DFT results

When a GaN channel with a Ga0.6P0.4O1.9 dielectric is calculated with r2SCAN with hybrid band edges (remark: a learned potential made the glass), the hole barrier is 1.877 eV.
We ran r2SCAN with HSE06 band edges on a Cu3La gate electrode on Al2O3 (remark: a learned potential made the glass; doubtful) and found that its hole barrier is 4.941 eV.
We ran r2SCAN with HSE06 band edges on a crystalline W3ScN4 gate electrode on HfO2, with 4.5 O/nm² at the interface (remark: a learned potential made the glass; doubtful) and found that its hole barrier is 3.616 eV.
We ran r2SCAN with HSE06 band edges on a crystalline V3YN4 gate electrode on Al2O3, with 7 O/nm² at the interface (remark: a learned potential made the glass; doubtful) and found that its hole barrier is 2.974 eV.